Computed values

A C atom (in C2H6Si; bonded to 3 H and Si) of reacted SiMe3Cl (split into C2H6Si (on Ta), CH3 (on Ta) and Cl (on Ta)) on bare θ-TaN(0001), ending in Ta (areal coverage of 1.12 per square nanometer) was studied in r²SCAN ΔSCF on r²SCAN+rVV10 geometries (remark: not checked against measurements; the surface is metastable, as it has a lower form; other products may be lower), where its vacuum-referenced C 1s binding-energy shift (work function of the adsorbate-free surface added) vs. C bonded to 3 H and Si in gas-phase trimethylsilyl chloride equals -0.94 eV, its initial-state part of the C 1s shift (relative to C bonded to 3 H and Si in gaseous SiMe3Cl, after adding the adsorbate-free surface's work function) equals 1.36 eV and its final-state (screening) part of the C 1s shift (relative to C bonded to 3 H and Si in gaseous SiMe3Cl, after adding the adsorbate-free surface's work function) equals -2.30 eV. A C atom (bonded to 1 C at 1.73 Å and 3 Si at 1.90 to 2.00 Å; bonded to the added C; 1.2 Å into the 4H-SiC from the interface) at C on Si's site (charge 0; 2.0 Å into the 4H-SiC from the interface) in a stack of SiO2 on a 4H-SiC(1-100) substrate was studied in r²SCAN ΔSCF on HSE06 geometries (remark: atoms' shifts narrowly missed their lab check; one small model of the interface), where its C 1s CLS vs. the mean BE inside defect-free 4H-SiC equals 0.79 eV.